First-principles data

| crystal | system | method | remark | Si-I bond length in the transition state (breaking bond) [Å] | transition-state imaginary-mode wavenumber with immobile slab atoms, sign dropped [cm^-1] | Q_ads^TS (Bader, net) [e] | ZPE difference between transition state and initial state [eV] |
|---|---|---|---|---|---|---|---|
| the reaction SiH2I2* → SiH2I* + I* on Mo(111) | - | rev-vdW-DF2 | it probably has a faster way to split; the saddle is mainly another motion than the bond's breaking; a reactant or product has no intact minimum; further bonds break past the saddle | 2.60 | 50 | -0.30 | -0.01 |
| the reaction SiH2I2* → SiH2I* + I* on Ni-terminated δ-Ni2Si(100) (axes b < a < c) precovered with 22.9 Ni per nm² | 1.05 nm² cell | rev-vdW-DF2 | the saddle is mainly another motion than the bond's breaking; further bonds break past the saddle | 2.57 | 81 | 0.12 | -0.05 |